Computed values

With ωB97X-D3(BJ), we obtain for the oxidative addition Pt(CH3)2(CO)2(g) + Cl2(g) → Pt(CH3)2Cl2(CO)2(g) a first reactant's Hirshfeld charge on platinum of 0.27 e, a chlorine-chlorine internuclear separation in the reacting bond of the second reactant of 1.98 Å, a second-reactant Cl–Cl Mayer bond order for the bond that reacts of 1.10 and a Hirshfeld partial charge on Cl at the reaction site of the second reactant of 0 e.